According to r2SCAN+rVV10, Ho3Rh2In4 (space group P-6) has a rigidity modulus of 37 GPa and an elastic modulus of 98 GPa.

At the r2SCAN+U level, MgMn3Cr8O16 (space group P-4m2) shows a rigidity modulus of 70 GPa and an elastic modulus of 186 GPa.

According to r2SCAN+rVV10, Al2TeSe2 (space group I41md) has a rigidity modulus of 20 GPa and an elastic modulus of 49 GPa.

According to r²SCAN, KAlSi3O8 (space group P-1) has a rigidity modulus of 31 GPa and an elastic modulus of 80 GPa. Experimentally, KAlSi3O8 (P-1) has a shear modulus of 27.2 GPa (microcline, literature value used as rock-model input). Experimentally, KAlSi3O8 (K-feldspar) has a Young's modulus of 61.9 GPa.

At the r²SCAN level, MnFe4Si3 (space group Im-3m) shows a rigidity modulus of 175 GPa and an elastic modulus of 432 GPa.

According to r²SCAN, Sr4Ta25O40 (space group P2/m) has a rigidity modulus of 90 GPa and an elastic modulus of 236 GPa.

At the r2SCAN+rVV10 level, Sb4O5Br2 (space group P21/c) shows a rigidity modulus of 19 GPa and an elastic modulus of 48 GPa.

According to r2SCAN+U, Sr2Ti3O8 (space group C2/m) has a rigidity modulus of 48 GPa and an elastic modulus of 128 GPa.

At the r2SCAN+U level, BaMn3Ti18O38 (space group R-3) shows a rigidity modulus of 84 GPa and an elastic modulus of 218 GPa.

According to r²SCAN, YbCd (space group Pm-3m) has a rigidity modulus of 24 GPa and an elastic modulus of 60 GPa.

At the r²SCAN level, OsGa3 (space group P42/mnm) shows a rigidity modulus of 78 GPa and an elastic modulus of 197 GPa.

According to GGA-PBEsol, V3Cr2B6 (space group Cmmm) has a rigidity modulus of 240 GPa and an elastic modulus of 570 GPa.